Simulation summary

Compound, Symmetry, Theory, Result
ordered AgGa₀.₅Al₀.₅S₂, I4̄, DFT-r2SCAN, elastic constant (C16) 0.4 GPa
AuF₄, Fdd2, r²SCAN and HSE06, elastic constant (C11) 52.2 GPa; elastic constant (C12) 40.6 GPa; elastic constant (C13) 12.2 GPa; elastic constant (C22) 62.3 GPa; elastic constant (C23) 16.3 GPa; elastic constant (C33) 36.2 GPa
SrCaV2O6, Pmc21, PBEsol+U, elastic constant (C11) 256 GPa; elastic constant (C12) 120 GPa; elastic constant (C13) 133 GPa; elastic constant (C22) 300 GPa; elastic constant (C23) 115 GPa; elastic constant (C33) 301 GPa
Mg2ScTaO6, R3, DFT-r2SCAN, elastic constant (C15) -6.9 GPa
AgCoRhF₆, P312, r²SCAN+U and HSE06, elastic constant (C11) 103 GPa; elastic constant (C12) 62.6 GPa; elastic constant (C13) 46.3 GPa; elastic constant (C33) 50.8 GPa; elastic constant (C44) 17.2 GPa; elastic constant (C15) -4.5 GPa
ordered SnSe₀.₂₅S₀.₇₅, Pm, r²SCAN+rVV10 and r²SCAN, elastic constant (C44) 24.3 GPa; elastic constant (C55) 23.7 GPa; elastic constant (C66) 37.1 GPa; elastic constant (C15) 0.7 GPa; elastic constant (C25) 0.4 GPa; elastic constant (C35) 0.5 GPa
BaAg2ZrS4, I222, r²SCAN+rVV10 and r²SCAN, elastic constant (C44) 10.9 GPa; elastic constant (C55) 7.9 GPa; elastic constant (C66) 18.0 GPa
Na₄MgSi₂Se₆, C2, DFT-r2SCAN, elastic constant (C11) 67.4 GPa; elastic constant (C12) 15.9 GPa; elastic constant (C13) 17.6 GPa; elastic constant (C22) 66.1 GPa; elastic constant (C23) 14.6 GPa; elastic constant (C33) 54.5 GPa
AGGS, I4̄, DFT-r2SCAN, elastic constant (C16) -1.2 GPa
potassium nitrite, Cm, DFT-r2SCAN, elastic constant (C11) 20.9 GPa; elastic constant (C12) 6.0 GPa; elastic constant (C13) 15.4 GPa; elastic constant (C22) 39.0 GPa; elastic constant (C23) 22.6 GPa; elastic constant (C33) 27.4 GPa
gadolinium pyrogermanate, P4₁2₁2, r²SCAN and HSE06, elastic constant (C11) 247 GPa; elastic constant (C12) 97.3 GPa; elastic constant (C13) 81.7 GPa; elastic constant (C33) 270 GPa; elastic constant (C44) 36.1 GPa; elastic constant (C66) 49.9 GPa
LiGa(SeO3)2, I-42d, DFT-r2SCAN, elastic constant (C11) 125 GPa; elastic constant (C12) 26.2 GPa; elastic constant (C13) 19.5 GPa; elastic constant (C33) 93.8 GPa; elastic constant (C44) 21.8 GPa; elastic constant (C66) 12.0 GPa
MnC6N2H4Br2, P21, r²SCAN+rVV10 and HSE06, elastic constant (C11) 31.4 GPa; elastic constant (C12) 12.2 GPa; elastic constant (C13) 6.7 GPa; elastic constant (C22) 47.9 GPa; elastic constant (C23) 14.0 GPa; elastic constant (C33) 12.6 GPa
BaSrAuP, F-43m, r²SCAN+rVV10 and r²SCAN, elastic constant (C11) 98.7 GPa; elastic constant (C12) 21.6 GPa; elastic constant (C44) 19.8 GPa
Ca₂ZnAsP, Cmc2₁, DFT-r2SCAN, elastic constant (C11) 134 GPa; elastic constant (C12) 38.0 GPa; elastic constant (C13) 31.0 GPa; elastic constant (C22) 95.1 GPa; elastic constant (C23) 39.1 GPa; elastic constant (C33) 64.2 GPa
YScO₂S, P4mm, DFT-r2SCAN, elastic constant (C11) 205 GPa; elastic constant (C12) 64.1 GPa; elastic constant (C13) 70.1 GPa; elastic constant (C33) 156 GPa; elastic constant (C44) 16.7 GPa; elastic constant (C66) 83.3 GPa